Calculated properties

PBE+D3 gives a (100)-oriented surface of ordered In0.8Al0.2P (Imm2) (film 4.1 angstroms in thickness) an ionization potential of 5.48 eV.
DFT-LDA gives a (11-20)-oriented surface of Al2NP (P3m1) (film 5.2 angstroms in thickness) an ionization potential of 5.49 eV.
GGA-PBE gives a (11-20)-oriented surface of In2BPSb2 (P3m1) (film 8.4 angstroms in thickness) an ionization potential of 4.54 eV.
optB88-vdW gives the (11-20) surface of wurtzite MgSe (P63mc) (10.5 Å film) an ionization potential of 6.47 eV.
DFT-LDA predicts that a (11-20)-oriented surface of Ga2AlSbAs2 (P3m1) (film 8.3 angstroms in thickness) has an ionization potential of 4.99 eV.
DFT-LDA predicts that a sheet of 1T-PtSe2 (P-3m1) (2 layers) has an ionization potential of 5.06 eV.
r²SCAN gives a (110)-oriented surface of aluminum arsenide (AlAs) (film 4.0 angstroms in thickness) an ionization potential of 5.95 eV. In the lab, AlAs (F-43m) shows an ionisation energy of 6 eV.
GGA-PBEsol predicts that a (010)-oriented surface of gold(III) oxide (Au2O3) (Fdd2) (film 6.4 angstroms in thickness) has an ionization potential of 6.60 eV.
GGA-PBE gives a (111)-oriented surface of magnesium plumbide (Mg2Pb) (Fm-3m) (film 4.0 angstroms in thickness) an ionization potential of 3.59 eV.
r2SCAN+D3(BJ)-ATM predicts that a (110)-oriented surface of potassium fluoride (KF) (Fm-3m) (film 15.0 angstroms in thickness) has an ionization potential of 5.93 eV. Experimentally, KF (Fm-3m) has an ionisation energy of 10.44 eV (photoelectric threshold).
GGA-PBE predicts that a two-dimensional structure of CdI2-type magnesium bromide (3L) has an ionization potential of 7.32 eV.
r2SCAN+D3(BJ) predicts that a two-dimensional structure of ordered Hf0.75Zr0.25Se2 (C2/m) (layer number N = 1) has an ionization potential of 5.91 eV.